## MnFe₂Pd₃Ni₃ (R32)
DFT-r2SCAN results
magnetic moment: 1.44 μB/atom

## Zr3Ti3GeSi2 (P-62m), (10-10) surface, 6.1 Å film
DFT-r2SCAN results
work function φ: 3.69 eV

## RhPt₈ (I4/mmm)
DFT (LDA) results
average DOS within approximately ±0.4 eV of the Fermi level: 1.608 states/eV per atom

## AuCu₄ (I4/mmm)
DFT-PBEsol results
heat of formation: 0.00 eV/atom

## Sr4SbAs (P4/mmm), Ca substituting for Sr, 1 in 16
r2SCAN+D3(BJ)+SOC results
average DOS within approximately ±0.4 eV of the Fermi level: 0.459 states/eV per atom

## ZnIn₂ (Fm-3m), silver atom occupying an indium lattice site, 1-in-16 replacement
TM results
remark: doubtful
average DOS within approximately ±0.4 eV of the Fermi level: 0.377 states/eV per atom

## CdZn₄S₂Se₃ (100) (Imm2), 3.9 Å thick film
r2SCAN+D3(BJ)-ATM results
CBM depth below vacuum: 3.30 eV

## Zr₆AgGa (Pm-3)
BLYP results
average DOS within approximately ±0.4 eV of the Fermi level: 0.975 states/eV per atom

## zirconium diboride (ZrB₂) (P-3m1)
GAM results
average DOS within approximately ±0.4 eV of the Fermi level: 0.094 states/eV per atom

## chalcopyrite CuAlS2 (I-42d), Bi substituting for S, 1 in 16
DFT-HSE06 results
theoretical widest DOS gap near the Fermi level EF: 0.871 eV
theoretical E_LUMO − E_HOMO: 0.583 eV
net magnetic moment of the simulation cell (spin only): 1 Bohr magnetons
largest local spin magnetic moment μ_spin: 0.241 Bohr magnetons
lab value: undoped CuAlS2 (chalcopyrite, I-42d): band gap = 3.49 eV (direct)

## Sr₃YPd₈ (Cm), neutral palladium vacancy (site 3 of 4), 36 atoms/cell
EV93 results
average DOS within approximately ±0.4 eV of the Fermi level: 0.484 states/eV per atom

## PbGeSn₄S₄TeSe (Cm)
mBJ results
hole conductivity effective mass (directional harmonic mean): 0.308 m_0